formula	system	functional	remark	⟨d(C–O)⟩ over 2 O neighbors of the defect C [Å]
m-hafnia	complex formed by a carbon substitutional on oxygen and a tantalum substitutional on hafnium (C$_{\mathrm{O}}$–Ta$_{\mathrm{Hf}}$), q = +3, 3-coordinate O site, point group C1	RPBE at r2SCAN's lattice	the structure may be metastable in r2SCAN	1.525